When ScAgFr₂Cl₆ (Fm3̄m, no. 225) is calculated with r²SCAN+rVV10, the formation energy is -2.1 eV per atom. We ran r²SCAN on Bi₂CoSc₅ (Pbam, no. 55) and found that its formation energy is -0.5 eV per atom. When Ni6IrZn3 (P21/m) is calculated with r²SCAN, the formation energy is -0.1 eV per atom. We ran r²SCAN on Ni₁₅Co₂Sc₂ (R3̄m, no. 166) and found that its formation energy is -0.1 eV per atom.